Calculated properties

* AgSn4(PO4)6 (P-1): r2SCAN Ag RMS displacement per axis at 0 K 0.043 angstrom, Sn RMS displacement per axis at 0 K 0.032 angstrom, P RMS displacement per axis at 0 K 0.040 angstrom, O RMS displacement per axis at 0 K 0.061 angstrom
* SiTe (silicon monotelluride) (Cmc2₁): r2SCAN+rVV10 Si RMS displacement per axis at 0 K 0.052 angstrom, Te RMS displacement per axis at 0 K 0.043 angstrom
* Rb₂AgF₅ (P4/mmm): r2SCAN Rb RMS displacement per axis at 0 K 0.058 angstrom, Ag RMS displacement per axis at 0 K 0.039 angstrom, F RMS displacement per axis at 0 K 0.077 angstrom
* aluminogermanate sodalite Na₄Al₃Ge₃O₁₂Cl: r2SCAN Na RMS displacement per axis at 0 K 0.068 angstrom, Al RMS displacement per axis at 0 K 0.045 angstrom, Ge RMS displacement per axis at 0 K 0.037 angstrom, O RMS displacement per axis at 0 K 0.061 angstrom, Cl RMS displacement per axis at 0 K 0.067 angstrom
* Zr₂Ni₂AlBi (I4̄2d): r2SCAN Zr RMS displacement per axis at 0 K 0.035 angstrom, Ni RMS displacement per axis at 0 K 0.040 angstrom, Al RMS displacement per axis at 0 K 0.049 angstrom, Bi RMS displacement per axis at 0 K 0.029 angstrom
* KYP2O7 (P21/c): r2SCAN K RMS displacement per axis at 0 K 0.072 angstrom, Y RMS displacement per axis at 0 K 0.038 angstrom, P RMS displacement per axis at 0 K 0.044 angstrom, O RMS displacement per axis at 0 K 0.066 angstrom
* Ba3MgRh2O9 (P63/mmc): r2SCAN Ba RMS displacement per axis at 0 K 0.037 angstrom, Mg RMS displacement per axis at 0 K 0.050 angstrom, Rh RMS displacement per axis at 0 K 0.030 angstrom, O RMS displacement per axis at 0 K 0.059 angstrom
* La2Ta2O7F2 (C2/m): r2SCAN La RMS displacement per axis at 0 K 0.032 angstrom, Ta RMS displacement per axis at 0 K 0.027 angstrom, O RMS displacement per axis at 0 K 0.058 angstrom, F RMS displacement per axis at 0 K 0.063 angstrom